* AuAgCl6 (P312), +2.25% biaxial strain in the (0001) plane: r²SCAN strain-induced change in total energy 2.886 meV atom⁻¹, average of the two in-plane principal stresses (tension taken as positive) 0.980 GPa